K2NaTaO8 (I-42m) | r²SCAN | directionally averaged hole effective mass (harmonic mean) 3.443 m₀
trigonal ZrIn2F6 (P-3m1) | MS0 (remark: doubtful) | directionally averaged hole effective mass (harmonic mean) 2.837 m₀
rhombohedral TlSrBaRbI6 (R3) | r²SCAN (remark: doubtful) | directionally averaged hole effective mass (harmonic mean) 2.595 m₀
orthorhombic ZnMgBaSe3 (Cmcm) | LDA | directionally averaged hole effective mass (harmonic mean) 0.417 m₀